First-principles data

Task: estimate the LDA result for the tantalum carbide Ta2C [No. 162].
Answer: density of states within about 0.2 eV of the Fermi level 0.375 states/eV per atom

Q: What does PBEsol give for MnOsPtGa intermetallic [No. 216] (remark: not the ground state)?
A: The density of states within about 0.2 eV of the Fermi level is 0.658 states/eV per atom, the mean Fermi velocity is 2.382 10⁵ m/s, the spin polarisation near the Fermi level is 79.49 % and the largest spin moment on one atom is 3.282 μB.

Q: What does LDA give for the molybdenum nitride Mo2N [No. 166] (uniaxially strained by +1.5% along [0001])?
A: The density of states within about 0.2 eV of the Fermi level is 0.561 states/eV per atom and the mean Fermi velocity is 4.101 10⁵ m/s.

Q: What does WC give for Ni2WSb [Fm-3m]?
A: The density of states within about 0.2 eV of the Fermi level is 1.323 states/eV per atom, the mean Fermi velocity is 2.482 10⁵ m/s and the largest spin moment on one atom is 0.002 μB.

Task: estimate the PBE result for fluorite-type Al2Cu (at p = 20 GPa).
Answer: density of states within about 0.2 eV of the Fermi level 0.264 states/eV per atom and mean Fermi velocity 11.57 10⁵ m/s

Q: What does PBE give for TaWSe2Te2 [No. 187]?
A: The density of states within about 0.2 eV of the Fermi level is 0.521 states/eV per atom.

Task: estimate the optB88-vdW result for Sb3GaAs4 [No. 156].
Answer: density of states within about 0.2 eV of the Fermi level 0.290 states/eV per atom

Task: estimate the PW91 result for Ru2PtNi [P3m1].
Answer: density of states within about 0.2 eV of the Fermi level 1.332 states/eV per atom and mean Fermi velocity 3.165 10⁵ m/s

Task: estimate the LDA result for the hafnium zirconium titanium nitride Hf2ZrTiN4 [No. 8] (biaxially strained by -3% in the (001) plane).
Answer: density of states within about 0.2 eV of the Fermi level 0.316 states/eV per atom, energy relative to the unstrained cell 38.68 meV/atom and mean in-plane stress, positive in tension -19.78 GPa

Task: estimate the PBE result for the cadmium cobalt oxide CdCoO3 [No. 123] (at p = 4 GPa).
Answer: density of states within about 0.2 eV of the Fermi level 0.602 states/eV per atom, spin polarisation near the Fermi level -73.24 % and largest spin moment on one atom 1.614 μB

Q: What does PBE give for Sn2CGe [No. 115]?
A: The density of states within about 0.2 eV of the Fermi level is 0.185 states/eV per atom and the mean Fermi velocity is 3.835 10⁵ m/s.

Q: What does PBEsol give for TaTiW2 intermetallic [No. 47]?
A: The density of states within about 0.2 eV of the Fermi level is 1.217 states/eV per atom and the mean Fermi velocity is 4.526 10⁵ m/s.